Computed values

When Hf2InO4N [Cmcm] is calculated with DFT-r2SCAN, the bulk modulus K is 181 GPa.
We ran DFT-r2SCAN on NiCoSi4 [P4/mmm] and found that its bulk modulus K is 189 GPa.
We ran DFT-r2SCAN on Cs6Cu2Si2Te7Se [Pm] and found that its bulk modulus K is 12 GPa.
We ran DFT-r2SCAN on Al6Ca4LiGe6 [Im-3m] and found that its bulk modulus K is 47 GPa.